Calculated properties

Crystal; Symmetry; Case; Functional; Remark; Result
RuAl; #221; Cr dissolved, rich limits set by the pure elements or spontaneous vacancies, ignoring other compounds; RPBE on r2SCAN geometries; "the same calculation in r2SCAN missed its lab check; this route is in doubt"; "equilibrium Ea for Ru-vacancy-assisted diffusion from the ground-state site, Ru-rich 4.56 eV; Ru-rich equilibrium activation enthalpy of diffusion via V_Al, with its most stable site as the zero of energy 5.48 eV; Al-rich equilibrium activation enthalpy of diffusion via V_Ru, with its most stable site as the zero of energy 2.35 eV; equilibrium Ea for Al-vacancy-assisted diffusion from the ground-state site, Al-rich 8.35 eV"
RuSi; #221; Re dissolved, rich limits set by the pure elements or spontaneous vacancies, ignoring other compounds; r²SCAN; this method missed its lab check; "equilibrium Ea for Ru-vacancy-assisted diffusion from the ground-state site, Ru-rich 5.65 eV; Si-rich equilibrium activation enthalpy of diffusion via V_Ru, with its most stable site as the zero of energy 5.38 eV"